Calculated properties

Task: estimate the RPBE result for a single Rh adatom at an A step (with a square microfacet), with Mn in every second site of its edge, of Rh(111) (remark: the same calculation in r2SCAN+rVV10 missed its lab check on metal adatoms; the adatom is metastable, as it's lower once it enters or rearranges the surface; the added element's arrangement is assumed).
Answer: adsorption energy at the step's foot, from the free atom (negative if bound) -4.722 eV

Task: estimate the r2SCAN+rVV10 result for a single Ru adatom at a close-packed step of Ir(100) (remark: this method missed its lab check on metal adatoms; functionals disagree on its spin).
Answer: adsorption energy at the step's foot, from the free atom (negative if bound) -6.475 eV

Task: estimate the RPBE result for one adsorbed Cu atom at a B-type step (triangular microfacet) of Cu(111) with an alternating Cu–Sn step edge (remark: the same calculation in r2SCAN+rVV10 missed its lab check on metal adatoms; the adatom is metastable, as it's lower once it enters or rearranges the surface; the added element's arrangement is assumed).
Answer: adsorption energy at the step's foot, from the free atom (negative if bound) -2.709 eV

Task: estimate the GGA-PBEsol result for a single Cu adatom at a close-packed step of W(110) (remark: the same calculation in r2SCAN+rVV10 missed its lab check on metal adatoms).
Answer: adsorption energy at the step's foot, from the free atom (negative if bound) -4.393 eV

Q: What does RPBE give for an isolated Ir atom adsorbed at the B-type ledge of Ru(0001) (triangular microfacet geometry) (remark: the same calculation in r2SCAN+rVV10 missed its lab check on metal adatoms)?
A: The adsorption energy at the step's foot, from the free atom (negative if bound) is -6.008 eV.

Q: What does GGA-PBEsol give for a lone molybdenum adatom at a close-packed step on Mo(110) whose edge has tin in every second site (remark: the same calculation in r2SCAN+rVV10 missed its lab check on metal adatoms; the adatom is metastable, as it's lower once it enters or rearranges the surface; the added element's arrangement is assumed)?
A: The adsorption energy at the step's foot, from the free atom (negative if bound) is -6.404 eV.

Task: estimate the r2SCAN+rVV10 result for one adsorbed Al atom at a B-type step (triangular microfacet) of Al(111) with an alternating Al–In step edge (remark: this method missed its lab check on metal adatoms; the adatom is metastable, as it's lower once it enters or rearranges the surface; the added element's arrangement is assumed).
Answer: adsorption energy at the step's foot, from the free atom (negative if bound) -3.343 eV

Q: What does r2SCAN+rVV10 give for a single Au adatom at an A step (with a square microfacet) of Co(0001) (remark: this method missed its lab check on metal adatoms)?
A: The adsorption energy at the step's foot, from the free atom (negative if bound) is -4.205 eV.

Task: estimate the GGA-PBEsol result for Ru/Ta(110), single adatom at a close-packed step (remark: the same calculation in r2SCAN+rVV10 missed its lab check on metal adatoms).
Answer: adsorption energy at the step's foot, from the free atom (negative if bound) -8.356 eV